Calculations on K3Cl2I [P-6m2] with SevenNet-l3i5+D3(BJ) (machine-learned potential) yield a lowest zone-centre optic mode frequency (negative when imaginary) of 47.40 1/cm.

With SevenNet-l3i5 (machine-learned potential), we obtain for NbCo₂NiSi₂ [Pmn2₁, orthorhombic] a lowest zone-centre optic mode frequency (negative when imaginary) of 79.77 1/cm.

Calculations on hafnium ditelluride (HfTe₂) [P3̄m1, trigonal] with PBE+D3(BJ) yield a lowest zone-centre optic mode frequency (negative when imaginary) of 102.6 1/cm.

Calculations on an atomically thin sheet of Bi₂Te₂Se (+1.6% biaxial strain in its plane) with DFT (PBEsol) yield a lowest zone-centre optic mode frequency (negative when imaginary) of 35.75 1/cm.

With DFT (PBEsol), we obtain for Al₆P₅As [P3m1, trigonal] (-1% biaxial strain in the (0001) plane) a lowest zone-centre optic mode frequency (negative when imaginary) of 53.65 1/cm and an ε_∞ (isotropic average) of 8.497.

With DFT (PBEsol), we obtain for CdZnO₂ [P3m1, trigonal] (-2.25% biaxial strain in the (0001) plane) a lowest zone-centre optic mode frequency (negative when imaginary) of 56.59 1/cm.

Calculations on SnSi₅C₆ [C2, monoclinic] with SevenNet-0 (machine-learned potential) yield a lowest zone-centre optic mode frequency (negative when imaginary) of 178.8 1/cm.

With DFT (PBEsol), we obtain for ZrS2 [P42/nmc] a lowest zone-centre optic mode frequency (negative when imaginary) of -47.78 1/cm.

With DFT (PBE), we obtain for cubic ruthenium ditelluride (+1% biaxial strain in the (001) plane) a lowest zone-centre optic mode frequency (negative when imaginary) of 96.85 1/cm.

With MACE-MPA-0 (machine-learned potential), we obtain for NiGeAs [F4̄3m, cubic] a lowest zone-centre optic mode frequency (negative when imaginary) of 144.9 1/cm.

Calculations on an atomically thin sheet of molybdenum diselenide (MoSe₂) with DFT (LDA) yield a lowest zone-centre optic mode frequency (negative when imaginary) of 170.3 1/cm.

With DFT (PBE), we obtain for hafnium silicate (HfSiO₄) [P4̄2₁m, tetragonal] a lowest zone-centre optic mode frequency (negative when imaginary) of 92.53 1/cm, an ε_∞ (isotropic average) of 4.313, an isotropically averaged refractive index n(λ → ∞) of 2.077 and an optical anisotropy Δn (n_e − n_o) of 0.102. When HfSiO4 (phase not stated) is measured, the electronic permittivity is 3.8.